## HfZrNbN₂ (R3m), B_N center (next to 3 Hf and 3 Zr), B doping level: 25%
r2SCAN meta-GGA results
lattice constant a: 3.228 Å
lattice constant c: 23.33 Å
mean distance from the doped site to its 6 nearest neighbours: 2.345 Å
change in volume per atom: 3.841 %

## RuZn4 (I4/m), (110) surface, 13.2 Å film
rev-vdW-DF2 results
remark: doubtful: it includes the strain energy of another functional's geometry
surface energy: 1.16 J/m²

## CdAl₄SbAs₂PSe (Pm)
DFT (PBEsol) results
hole mass (harmonic mean over directions): 0.297 m_e
energy of mixing from CdAl4SbAs3Se and CdAl4SbP3Se in the Pm structure: -0.578 meV/atom

## CaIrSn₃ (I4mm)
DFT (PBEsol) results
calculated band gap: 0.00 eV